Calculated properties

r2SCAN-D4//ωB97X-D3(BJ) predicts that the gas-phase oxidative addition Ir(MeCp) + CH3OH → IrH(CH3O)(MeCp) (remark: the same calculation in ωB97M-V missed its lab check on transition metals' reaction enthalpies; strong spin-orbit coupling is left out) has a ΔH$_{rxn}$ at 298 K of -287.6 kJ/mol. r2SCAN+rVV10 gives hydroxyl-terminated alpha-Al$_{2}$O$_{3}$ (0001) (15.3 bridging OH per nm²) at a HCl coverage of 2.9 per nm² (cell area 1.37 nm²) a n$_{bb}$,broken per simulation cell of 0.0. PBEsol (partly with r2SCAN force constants) + T-matrix and Boltzmann transport gives a Ta$_{C}$ center in 3C-SiC (charge state +3, off-site Ta (interstitial–vacancy-like), free-carrier scattering neglected, defect concentration 1×10²⁰ cm⁻³) (remark: the same calculation in r2SCAN missed its lab check on dopants that give free carriers; the defect's scattering is probably a little low; may not be converged in the phonon mesh) a relative reduction in κ$_{ph}$ (300 K) of 78 % and an additional thermal resistivity at room temperature of 7.5 m K/kW. r²SCAN predicts that an O atom (of a hydroxyl; neighbours Zn at 1.99 Å (which has 4 O), Zn at 2.07 Å (4 O), Zn at 2.08 Å (5 O); H at 0.988 Å; 0.99 Å from the defect) at interstitial H (charge -1; as a hydroxyl; nearest metals Zn at 2.3 Å, Zn at 2.6 Å, Zn at 2.6 Å, In at 2.7 Å and Zn at 2.9 Å) in amorphous InGaZnO4 (cooled at 3 K/ps) (remark: not checked against measurements; a learned potential made the glass; metals trap two of the electrons, and in HSE06 such forms are almost never as stable as charge +1; includes a lasting rearrangement of the glass; without the cell's charged background, about 0.2 eV higher per unit of positive charge; with the core hole its sign may differ) has an O 1s binding energy shift in the initial-state approximation, relative to the O mean in the pristine film of 1.13 eV and an initial-state O 1s core-level binding energy shift relative to the same atom in the defect-free structure of 1.32 eV. r2SCAN+rVV10 gives an antipolar o-ZrO$_{2}$ (001) film (Pbca, freestanding, 6 cation layers thick) (indexed to lattice parameters 10.1, 5.3 and 5.1 Å, clean slab with relaxed in-plane lattice vectors, areas of the bulk-truncated slab) (remark: not checked against measurements) a mean Bader charge of the cations in cation layer 1, counted inward from the surface and averaged over the two faces of 2.59 e, a mean Bader charge of the cations in cation layer 2, counted inward from the surface and averaged over the two faces of 2.67 e and a mean Bader charge of the cations in cation layer 3, counted inward from the surface and averaged over the two faces of 2.68 e. harmonic transition-state theory on RPBE//rev-vdW-DF2 gives the splitting of surface-bound PH$_{2}$ into surface-bound PH and one hydrogen adatom on the nickel/silicon-terminated (010) face of NiSi (b the shortest axis, c the longest) a log10 k$_{f}$(200 °C) in s⁻¹ of 11.4, a log10 k$_{f}$(300 °C) in s⁻¹ of 11.6, a log10 k$_{f}$(400 °C) in s⁻¹ of 11.8 and a log10 of the site-normalized backward rate constant in s⁻¹ at unit coverages, 300 °C of 6.6. r2SCAN molecular dynamics gives one impact of a neutral 8 eV He atom on adsorbate-free W(100) (incident along the normal, on a line that passes 1.18 Å from W at the top and 1.37 Å from W 1.5 Å below the top, slab at 0 K) (remark: not checked against measurements; one trajectory, not a mean) a number of broken bonds remaining in the slab of 0.00. r²SCAN gives an In atom (bonded to 6 O; to 5 O without the defect; 2.45 Å from the defect) at interstitial H (charge -1; as a hydroxyl; nearest metals Ga at 2.4 Å, In at 2.4 Å, In at 2.7 Å, Ga at 2.9 Å and In at 2.9 Å) in In-Ga-Zn oxide (amorphous, 5:1:3 metal atomic ratio) (remark: not checked against measurements; a learned potential made the glass; the structure isn't a minimum in HSE06; metals trap two of the electrons, and in HSE06 such forms are almost never as stable as charge +1; includes a lasting rearrangement of the glass; without the cell's charged background, about 0.2 eV higher per unit of positive charge; with the core hole its sign may differ) an In 1s binding energy shift in the initial-state approximation, relative to the In mean in the pristine film of -0.06 eV and an initial-state In 1s core-level binding energy shift relative to the same atom in the defect-free structure of 0.08 eV. harmonic transition-state theory on optB88-vdW//rev-vdW-DF2 gives the reaction CHC(O)CHCC(C)CC* + O* → CCC(C)CCHC(C)O* + OH* on Ru(10-11) (remark: the same calculation in rev-vdW-DF2 missed its lab check on barriers) a log10 of the forward reaction rate per site in s⁻¹ at unit coverages and 200 °C of -3.8, a log10 of the forward reaction rate per site in s⁻¹ at unit coverages and 300 °C of -0.8, a log10 of the forward reaction rate per site in s⁻¹ at unit coverages and 400 °C of 1.3 and a log10 of the site-normalized backward rate constant in s⁻¹ at unit coverages, 300 °C of 1.5. rev-vdW-DF2 gives free-standing 2H-MoTe$_{2}$ monolayer with an adsorbed Au atom (remark: not checked against measurements) a binding energy of the free neutral atom to the sheet (positive if bound) of 1.27 eV. ωB97M-V//ωB97X-D3(BJ) predicts that the gas-phase dissociative electron attachment e⁻ + GeCl(OEt) → Ge(OEt) + Cl⁻ (remark: not checked against measurements) has a thermochemical onset at 0 K of 0.74 eV. rev-vdW-DF2 gives the PF$_{3}$ adlayer on Mo/Si-terminated t-MoSi$_{2}$(110) (A = 1.25 nm²) a work function at a coverage of 3.2 per nm² of 5.44 eV, a Δq$_{Bader}$ per adsorbate (mean, negative for electron gain) at 3.2 nm⁻² of -0.20 e, a work function at a coverage of 4.0 per nm² of 5.56 eV, a Δq$_{Bader}$ per adsorbate (mean, negative for electron gain) at 4.0 nm⁻² of -0.19 e, a work function at a coverage of 4.8 per nm² of 5.65 eV and a Δq$_{Bader}$ per adsorbate (mean, negative for electron gain) at 4.8 nm⁻² of -0.18 e.